First-principles data

- BaCuCrAs2 (space group I-4m2, no. 119): HSE06 hybrid DFT (remark: doubtful: it includes the strain energy of another functional's geometry) enthalpy of formation -0.67 eV/atom
- ScPb2BiO6 (space group P2_1/c, no. 14), (010)-oriented surface, 5.8 Å thick: DFT (PBEsol) electron affinity χ 3.90 eV
- Sn5Ge3Si4 (space group Pm, no. 6): rMS-RPBEl DOS near EF (about ±0.4 eV) 0.088 states/eV per atom
- KCl3 (potassium trichloride) (space group P-1, no. 2): MACE-MPA-0 (machine-learned potential) volume 36.1 Å³/atom
- Mg6CrNiO8 (space group P4/mmm, no. 123), neutral O vacancy (next to 2 Cr and 4 Mg), supercell size: 32 atoms: HSE06 hybrid DFT DOS near EF (about ±0.4 eV) 0.051 states/eV per atom, spin polarization near the Fermi level -21.17 %, total magnetic moment per cell 10.86 μB, highest spin magnetic moment among all atomic sites 3.205 μB
- CuAu-ordered copper indium sulfide: PET-OMAD-S (machine-learned potential) stiffness matrix element C44 32.19 GPa, Poisson's ratio from the Hill-averaged bulk and shear moduli 0.355
- SrVNiAs2 (space group I-4m2, no. 119), substitutional Cu on the Ni site, sublattice concentration 1/5: PBEsol+DMFT largest screened d-shell local moment in the paramagnetic phase 1.096 μB, largest instantaneous d-electron local moment 2.170 μB
- HfNbCN (space group P3m1, no. 156): DFT-LDA (remark: doubtful: it includes the strain energy of another functional's geometry) enthalpy of formation -1.44 eV/atom
- Sc2GaAlN4 (space group C2/m), neutral N vacancy (next to 2 Al, 1 Ga and 3 Sc), 32-atom cell: HSE06 hybrid DFT theoretical largest gap near EF 1.401 eV, theoretical gap between the highest occupied and lowest unoccupied levels 0.000 eV
- vacancy-ordered double perovskite rubidium hexabromotitanate(IV), substitutional In on the Ti site, sublattice concentration 1/4: r2SCAN meta-GGA (remark: doubtful: the moment doesn't fit the electron count, so bands are partly filled on this k-mesh) total magnetic moment per cell 0.501 μB, highest spin magnetic moment among all atomic sites 0.041 μB
- TiTa4NbC6 (space group Pmm2, no. 25), substitutional Sn on the Nb site, sublattice concentration 1/4: r2SCAN meta-GGA ΔE_sub 5.64 eV
- ZrRuIrAl (space group F-43m, no. 216), (110)-oriented surface, 6.6 Å thick: SG4 surface energy 2.51 J/m^2
- Sc2Ni3Zn (space group P6_3/mmc, no. 194), (10-10)-oriented surface, 4.3 Å thick: HSE06 hybrid DFT DOS near EF (about ±0.2 eV) 0.442 states/eV per atom
- ordered In0.5Ga0.5P (space group R-3m, no. 166), substitutional Cd on the In site, sublattice concentration 1/8: r2SCAN meta-GGA a 3.974 Å, lattice parameter c 40.34 Å, average distance from the dopant site to its 4 nearest neighbors 2.538 Å, relative change in volume per atom -0.564 %
- δ-Al3Ni2 (space group P-3m1), Mg substituting for Ni, 1 in 12: r2SCAN meta-GGA DOS near EF (about ±0.4 eV) 0.251 states/eV per atom
- CdZn4S2Se3 (space group Imm2, no. 44): r2SCAN+D4 theoretical largest gap near EF 1.734 eV, theoretical gap between the highest occupied and lowest unoccupied levels 1.734 eV